DFT results

compound; case; method; remark; thermodynamic charge transition level ε(+1/0) referenced to the Si₀.₇₅Ge₀.₂₅ valence band maximum [eV]
a Si dangling bond (backed by two O and one Si) with added S near the interface of SiO2 on Si0.75Ge0.25(110) strained to Si; 1.4 Å into the amorphous SiO2 from interface 1; HSE06; "one site in one model; a metastable level; a lower structure may be missing; the passivant also bonds to other atoms; this method missed its lab check"; 0.13